Calculated properties

r²SCAN+SOC gives Nb(Ta) (site 2 of 2) in ZrTiTa2Si8 in No. 25 (1 in 8) a density of states within about 0.4 eV of the Fermi level of 0.374 states/eV per atom.

EAM (force field) predicts that the (100) facet of Mg2Au3Ag4 in No. 12 (8.7 Å film) has a surface energy of 0.87 J/m².

r²SCAN+rVV10 gives Cl substituting for C in Ni6In2C in P4/mmm (1 in 4) a density of states within about 0.4 eV of the Fermi level of 0.715 states/eV per atom.

MS1 predicts that Ni substituting for Cu in LaCuO2 in P63/mmc (1 in 8) has a net spin moment of the cell of 1 μB and a largest spin moment on one atom of 0.840 μB.

HISS predicts that the (11-20) facet of KScS2 in No. 166 (3.8 Å film) has an ionization potential of 6.31 eV.

DFT (PBEsol) predicts that TaVO5 in No. 62 has a formation energy of -2.70 eV per atom.

hybrid DFT (HSE06) predicts that V(Cd)[0] (next to 2 Se and 2 Te) in Mg2Cd2SeTe3 in No. 25 (32-atom cell) has a mean outward shift of the defect site's first shell of neighbours of -0.338 Å and a largest shift of a host atom of 0.812 Å.

MS1 gives the (0001) facet of VAu3 in No. 194 (9.2 Å film) (remark: not the ground state) a density of states within about 0.2 eV of the Fermi level of 0.757 states/eV per atom, a spin polarisation near the Fermi level of 49.60 % and a largest spin moment on one atom of 2.476 μB.